gas-phase formation of Rh(OOH)Cl₂ and HCl from RhCl₃ and H₂O₂ by protonolysis by CCSD(T)//ωB97X-D3(BJ) (remark: the same calculation in ωB97M-V missed its lab check on transition metals' reaction enthalpies; a ground state's spin is unsure) -> ΔH of reaction at 298 K -15.3 kJ mol⁻¹